{"compound": "(2×1) Si(100) with H on every dimer atom, one each, after 0.8 nm⁻² of the H is displaced by I", "system": "removal of one surface atom as SiI(g), 1.18 nm² cell", "method": "r2SCAN+rVV10", "remark": "not checked against measurements; an upper bound", "lowest removal energy found among the sites, with any ligands supplied by the surface [eV]": 6.37}